First-principles data

| compound | space group | case | theory | remark | result |
|---|---|---|---|---|---|
| Zn$_{8}$Ga$_{15}$WO$_{32}$ | R-3m | - | DFT (PBEsol) | the magnetic order is undecided | maximum local magnetic moment 1.19 μB; magnetic polarization J 0.05 T; abs(P(E$_{F}$)) 89 %; FM stabilisation energy against the most favourable competing order 0.0 meV per magnetic atom |
| Sr$_{2}$CdIn$_{3}$ | P3m1 | - | r2SCAN+rVV10 | - | volume 29 Å³/atom |
| LuBi$_{17}$Sc$_{6}$O$_{36}$ | P1 | - | r2SCANh | - | theoretical band-gap energy (incl. SOC) 3.25 eV; ρ 7.99 g/cc; energy relative to competing phases 70 meV/atom |
| ZrVW(011) surface | Imma | - | RPBE | - | hydrogen adsorption energy calculated with the RPBE functional -0.73 eV |
| SrGa2Se4 | Cccm | - | r2SCAN meta-GGA | - | theoretical direct gap E$_{g}$^dir 2.31 eV |
| Bi$_{4}$Te$_{5}$S | R-3m | - | r2SCAN meta-GGA | - | volume 35 Å³/atom |
| rock-salt quicklime | - | interstitial Li atom ($\mathrm{Li_{i}}$) | the study of a defect (r2SCAN, against HSE06's band edges) | - | defect formation energy E$_{f}$ (E$_{F}$ at midgap, most favorable chemical potentials) 0.68 eV; interstitial formation energy at mid-gap (elemental reference) 0.68 eV |
| Ta4Ni2N | Fd-3m | - | r2SCAN meta-GGA | - | formation energy -0.7 eV per atom |
| Cs2Mg3SnP4 | P-3m1 | - | HSE06 hybrid DFT | - | theoretical direct gap E$_{g}$^dir 1.32 eV; ρ 3.46 g/cc |
| YNi2Si | Pnma | (211) surface, no spin | DFT (PBEsol) | - | surface energy γ 1.7 J m⁻² |
| Hf8Ti2FeSb5 | I422 | - | r2SCAN meta-GGA | - | G 65 GPa; Young's modulus 167 GPa |
| Ta$_{3}$Te$_{2}$ | I4/mmm | - | DFT-LDA | - | bulk modulus B$_{0}$ 71 GPa |